Simulation summary

With RPBE on r2SCAN+rVV10 geometries, we obtain for a wurtzite Al₀.₆₇Sc₀.₃₃N(0001) film sandwiched between two Mo(110) electrodes under short-circuit boundary conditions (8 cation planes thick, ordered alloy with zigzag chains of the rarer cation, bcc Mo strained to fit the film, single domain, with Ti in place of the metal of the electrode's first plane at its top interface, polarized away from the top interface) (remark: the same calculation in HSE06 missed its lab check) a Schottky barrier for electrons Φ_Bn (P away from the contact) of 0.43 eV, a conduction-band offset from the electrode Fermi level (P toward the interface) of 1.32 eV, a hole barrier height for polarization directed away from the interface of 2.60 eV and a p-type Schottky barrier with polarisation pointing towards the interface of 1.71 eV.

Calculations on a short-circuited TaN(111)/Hf₀.₅Zr₀.₅O₂(001)/TaN(111) capacitor with a polar Pca2_1 film and Ta-terminated electrodes (8 cation planes (ordered alloy), rock-salt TaN under strain to fit the film, abrupt single-domain interfaces, polarization taken relative to cubic fluorite, top interface missing 1/2 O per outermost cation, polarized toward the top interface) with LDA on r2SCAN+rVV10 geometries (remark: the same calculation in HSE06 missed its lab check; an electrode reconstructed) yield a Schottky barrier for electrons Φ_Bn (P away from the contact) of 0.75 eV, a conduction-band offset from the electrode Fermi level (P toward the interface) of 0.44 eV, a hole barrier height for polarization directed away from the interface of 3.23 eV and a p-type Schottky barrier with polarisation pointing towards the interface of 3.54 eV.

Calculations on a shorted capacitor of polar (Pca21) Hf0.5Zr0.5O2 (001) between Ti-ended TiN(111) electrodes (8 cation planes thick, ordered alloy, rock-salt TiN strained to fit the film, abrupt single-domain model, polarization counted from cubic fluorite, with Al in place of the metal of the electrode's first plane at its top interface, polarized toward the top interface) with PBEsol with a finer k-mesh on r2SCAN+rVV10 geometries (remark: the same calculation in HSE06 missed its lab check; electrons in the film probably pin an interface's barrier; the film became distorted at an interface) yield a Schottky barrier for electrons Φ_Bn (P away from the contact) of 0.80 eV, a conduction-band offset from the electrode Fermi level (P toward the interface) of 0.23 eV, a hole barrier height for polarization directed away from the interface of 3.24 eV and a p-type Schottky barrier with polarisation pointing towards the interface of 3.80 eV.

With RPBE on r2SCAN+rVV10 geometries, we obtain for a zero-bias MIM junction of FE Hf₀.₅Zr₀.₅O₂(001) (Pca2_1) with W(110) on both sides (8-cation-layer film, cation-ordered, strained bcc W electrodes matching the film, abrupt single domain, cubic fluorite taken as zero polarization, Ru in place of W in the top electrode's first plane, the top interface at the tail of P) (remark: the same calculation in HSE06 missed its lab check) a Schottky barrier for electrons Φ_Bn (P away from the contact) of 1.74 eV, a conduction-band offset from the electrode Fermi level (P toward the interface) of 1.82 eV, a hole barrier height for polarization directed away from the interface of 2.41 eV and a p-type Schottky barrier with polarisation pointing towards the interface of 2.32 eV.

With PBEsol on r2SCAN+rVV10 geometries, we obtain for a shorted capacitor of tetragonal (P42/nmc) HfO2 (100) between Ru(0001) electrodes (8 cation planes thick, clamped to the polar phase's lattice, pseudocubic indices, fourfold axis in the plane along the polar phase's long axis, hcp Ru strained to fit the film, abrupt single-domain model) (remark: the same calculation in HSE06 missed its lab check; the electrode is strained by up to 6.4%; the film's middle turned polar) an n-type Schottky barrier height Φ_Bn (mean of the two interfaces) of 1.98 eV and a mean Schottky barrier for holes at the two interfaces of 2.35 eV.